First-principles data

When PbCd₄Se₅ in Imm2, no. 44 is calculated with PBEsol, the formation enthalpy is -0.48 eV/atom.
When Mg3HfAu4 in P4/mmm is calculated with LDA, the formation enthalpy is -0.61 eV/atom.
When RbSrCl₃ in P4/mbm, no. 127 is calculated with BEEF-vdW (remark: doubtful: it includes the strain energy of another functional's geometry), the formation enthalpy is -2.47 eV/atom.
We ran MACE-MPA-0 (machine-learned potential) on FeNi₄In₅ in P4/mmm, no. 123 and found that its formation enthalpy is -0.01 eV/atom.
When Ge5Se4Te in Immm is calculated with PET-OMat-S (machine-learned potential), the formation enthalpy is -0.17 eV/atom.
We ran LDA on SnF₂O₃S₂ in P3₁21, no. 152 and found that its formation enthalpy is -1.48 eV/atom.
We ran PBEsol on MgAg₂ZrSe₄ in I4̄, no. 82 and found that its formation enthalpy is -0.71 eV/atom.
We ran rev-vdW-DF2 on CrBi₃Se₆S₂ in C2/m, no. 12 (remark: doubtful: it relaxed to a cell whose proportions differ from the given one's by over 8%) and found that its formation enthalpy is -0.24 eV/atom.